Computed values

Q: What does HSE06@PBE give for chalcopyrite CdSiAs<sub>2</sub> (I-42d)?
A: The calculated lowest direct band-gap energy E<sub>dir</sub> is 1.336 eV.
In the lab, CdSiAs2 (I-42d) shows a band gap of 1.55 eV (chalcopyrite).

Q: What does PBE0+D3(BJ) give for MgZn<sub>3</sub>O<sub>4</sub> (P-4m2) (+4.5% uniaxial strain along [110], other dimensions held) (remark: doubtful: it includes the strain energy of another functional's geometry)?
A: The strain energy E<sub>s</sub> is 19.70 meV atom⁻¹.

Q: What does PW91 give for ScInN<sub>2</sub> (R-3m) (remark: without LO-TO splitting)?
A: The highest Γ-point phonon frequency is 564 cm-1.

Q: What does SevenNet-0 (machine-learned potential) give for La<sub>2</sub>MoFeGe<sub>2</sub> (P-4m2) (remark: doubtful: it relaxed to a cell whose proportions differ from the given one's by over 8%)?
A: The elastic tensor component C<sub>44</sub> is 16.69 GPa, the isotropic Poisson ratio (VRH) is 0.373, the polycrystalline longitudinal elastic wave velocity v<sub>l</sub> is 3.424 km/s, the aggregate shear-wave velocity V<sub>S</sub> is 1.540 km/s and the Debye temperature derived from elastic moduli is 183.7 K.

Task: estimate the MACE-MPA-0 (machine-learned potential) result for BeCo<sub>2</sub>O<sub>3</sub> (Imm2) (remark: not the ground state).
Answer: lowest optical-branch frequency at the BZ center (negative for an imaginary mode) 101.9 cm-1

Q: What does DFT (PBEsol) give for BaSrTi<sub>2</sub>Se<sub>6</sub> (P4/mmm)?
A: The N(E) within ~0.2 eV of E<sub>F</sub> is 0.365 states/eV per atom.

Q: What does WC give for Pt<sub>2</sub>AgZn (Pmmm) (-1% biaxial strain in the (100) plane)?
A: The N(E) within ~0.2 eV of E<sub>F</sub> is 0.335 states/eV per atom and the mean Fermi velocity ⟨v<sub>F</sub>⟩ is 8.115 10⁵ m/s.

Task: estimate the DFT (PBE) result for MgSnO2 (Ama2).
Answer: ΔH<sub>f</sub> -1.82 eV atom⁻¹